Task: estimate the r²SCAN+rVV10 result for Rb2SeBr2Cl4 (I4/mmm).
Answer: Cl NQCC (absolute value) 41.8 MHz and highest pure quadrupole resonance frequency of chlorine 20.9 MHz

Task: estimate the DFT (r2SCAN) result for BaCa6O17As4 (R-3m).
Answer: Ca NQCC (absolute value) 2.87 MHz and highest pure quadrupole resonance frequency of calcium 0.612 MHz

Task: estimate the DFT (r2SCAN) result for Zn2Pd8Ti (C2/m).
Answer: Zn NQCC (absolute value) 5.60 MHz and highest pure quadrupole resonance frequency of zinc 1.64 MHz

Q: What does r²SCAN+rVV10 give for BiCuBaAs (P4/nmm)?
A: The Cu NQCC (absolute value) is 1.12 MHz, the highest pure quadrupole resonance frequency of copper is 0.562 MHz, the electric field gradient (EFG) V_zz at bismuth nuclei is -84.4 ×10²¹ V/m², the (V_xx − V_yy)/V_zz at the Bi site is 0.00, the Bi NQCC (absolute value) is 862 MHz and the highest pure quadrupole resonance frequency of bismuth is 144 MHz.